formula	case	method	remark	C_Q (e²qQ/h) of ¹⁷O [MHz]
reduced-density amorphous InGaZnO₄ (ρ = 5.53 g cm⁻³)	O atom (bonded to 1 In, 1 Ga and 1 Zn at 1.82 to 2.08 Å), undefected host, quenched structure no. 7	r2SCAN with semicore states	such values missed their lab check; a learned potential made the glass; the sign means little, as η is near 1	-4.48